Calculated properties

O DB (two Hf backbonds) + H near the a-HfO₂/ML-WSe₂ interface, 1.2 Å deep in a-HfO₂, measured from interface 2
functional: HSE06+D3(BJ)
remark: one site in one model; a lower structure may be missing; not checked against measurements
binding energy (positive if bound) relative to interstitial H 5.3 Å into the amorphous HfO2 (Fermi level at the VBM of monolayer WSe2): 1.56 eV
binding energy (positive if bound) relative to interstitial H 5.3 Å into the amorphous HfO2 (Fermi level at mid-gap of monolayer WSe2): 1.56 eV
binding energy (positive if bound) relative to interstitial H 5.3 Å into the amorphous HfO2 (Fermi level at the CBM of monolayer WSe2): 1.13 eV